DFT results

compound; space group; theory; calculated band gap E_g [eV]
Mo₄O₉; #156; HSE; 2.16